First-principles data

At the r²SCANh level, tetragonal AlNaP2 (I-4m2) shows a net spin moment of 0.00 μ_B/atom.

According to r²SCAN+rVV10, PbSn2IF5 (Cm) has a net spin moment of 0.00 μ_B/atom.

According to GGA-PBE, B-type Lu2O3 has a net spin moment of 0.00 μ_B/atom.

At the r²SCAN+rVV10 level, RbCuSb2Se3S (Cmcm) shows a net spin moment of 0.00 μ_B/atom.

According to r²SCAN, orthorhombic MoZnKF6 (Pmma) has a net spin moment of 0.00 μ_B/atom.

At the r²SCAN level, Pr3Au5In (P63/mcm) (remark: 4f moments left out) shows a net spin moment of 0.00 μ_B/atom.

According to r²SCANh, trigonal SnO2 (P-31m) has a net spin moment of 0.00 μ_B/atom.

At the GGA-PBE level, cubic ordered Hf0.5Zr0.5Fe2 (F-43m) shows a net spin moment of 1.04 μ_B/atom.